{"formula": "model 2 of the a-SiO₂/a-InGaZnO₄ interface with a nearby oxygen vacancy", "case": "1.2 Å into the amorphous InGaZnO4 from interface 1, total charge 0, reaction: the O vacancy + H2 → 2 H on its cations", "xc": "r2SCAN + harmonic transition-state theory", "remark": "one path at one site in one model; the products have a lower arrangement; only H's modes are counted, with one too many at the saddle; no tunnelling; not checked against measurements", "ratio of reverse rate constants for H and D, k_r(H)/k_r(D), at 125 °C": 1.4, "ratio of reverse rate constants for H and D, k_r(H)/k_r(D), at 400 °C": 1.2}
{"formula": "V_O near the interface of Al₂O₃ with cation-terminated In₀.₅Ga₀.₅As(001)", "case": "0.1 Å into the In0.5Ga0.5As from interface 1, the upper cation-terminated (001) face of In0.5Ga0.5As against Al2O3, total charge +2, reaction: H in the O vacancy + H on a nearby anion → the vacancy + H2", "xc": "r2SCAN + harmonic transition-state theory", "remark": "one path at one site in one model; the products have a lower arrangement; only H's modes are counted, with one too many at the saddle; no tunnelling; not checked against measurements", "ratio of reverse rate constants for H and D, k_r(H)/k_r(D), at 125 °C": 1.4, "ratio of reverse rate constants for H and D, k_r(H)/k_r(D), at 400 °C": 1.3}
{"formula": "a Ge dangling bond (backed by three O) near the interface of GeO2 on Ge(001)", "case": "3.7 Å into the amorphous GeO2 from interface 2, total charge 0, reaction: Ge-H + H2O → Ge-OH + H2", "xc": "r2SCAN + harmonic transition-state theory", "remark": "one path at one site in one model; the products have a lower arrangement; only H's modes are counted; no tunnelling; not checked against measurements", "ratio of reverse rate constants for H and D, k_r(H)/k_r(D), at 125 °C": 2.1, "ratio of reverse rate constants for H and D, k_r(H)/k_r(D), at 400 °C": 2.0}
{"formula": "ordinary oxygen site in the vicinity of the interface of amorphous HfO₂ on amorphous In₂O₃", "case": "3.7 Å into the amorphous In2O3 from interface 1, total charge +1, reaction: O-H → H on another O, sought towards the channel's middle", "xc": "r2SCAN + harmonic transition-state theory", "remark": "one path at one site in one model; only H's modes are counted; no tunnelling; not checked against measurements", "ratio of reverse rate constants for H and D, k_r(H)/k_r(D), at 125 °C": 3.5, "ratio of reverse rate constants for H and D, k_r(H)/k_r(D), at 400 °C": 2.3}
{"formula": "N dangling bond (backed by three Si) near the interface of Si3N4 on Si(111)", "case": "5.2 Å into the amorphous Si3N4 from interface 1, total charge 0, reaction: N• + H2 → N-H + H", "xc": "r2SCAN + harmonic transition-state theory", "remark": "one path at one site in one model; only H's modes are counted; no tunnelling; not checked against measurements", "ratio of reverse rate constants for H and D, k_r(H)/k_r(D), at 125 °C": 1.2, "ratio of reverse rate constants for H and D, k_r(H)/k_r(D), at 400 °C": 1.3}
{"formula": "dangling bond of Si3≡Si• type near the Si(001)/HfO₂ interface", "case": "0.7 Å into the Si from interface 2, the lower (001) face of Si against HfO2, total charge 0, reaction: Si-H → bare Si + H in a nearby bond", "xc": "r2SCAN + harmonic transition-state theory", "remark": "one path at one site in one model; the products have a lower arrangement; only H's modes are counted; no tunnelling; the same calculation in HSE06 missed its lab check", "ratio of reverse rate constants for H and D, k_r(H)/k_r(D), at 125 °C": 1.8, "ratio of reverse rate constants for H and D, k_r(H)/k_r(D), at 400 °C": 1.6}
{"formula": "an N vacancy near the interface of Si3N4 on the polar faces of GaN", "case": "1.4 Å into the amorphous Si3N4 from interface 2, the N face, (000-1), of GaN against Si3N4, total charge +1, reaction: the N vacancy + H2 → 2 H on its cations", "xc": "r2SCAN + harmonic transition-state theory", "remark": "one path at one site in one model; the bonds that change differ from those named; only H's modes are counted; no tunnelling; not checked against measurements", "ratio of reverse rate constants for H and D, k_r(H)/k_r(D), at 125 °C": 2.1, "ratio of reverse rate constants for H and D, k_r(H)/k_r(D), at 400 °C": 1.7}
{"formula": "•N≡Ga3 center near the interface of Al₂O₃ on GaN(0001)", "case": "1.0 Å into the GaN from interface 2, the N face, (000-1), of GaN against Al2O3, total charge 0, reaction: N• + H2 → N-H + H", "xc": "r2SCAN + harmonic transition-state theory", "remark": "one path at one site in one model; only H's modes are counted; no tunnelling; not checked against measurements", "ratio of reverse rate constants for H and D, k_r(H)/k_r(D), at 125 °C": 1.2, "ratio of reverse rate constants for H and D, k_r(H)/k_r(D), at 400 °C": 1.2}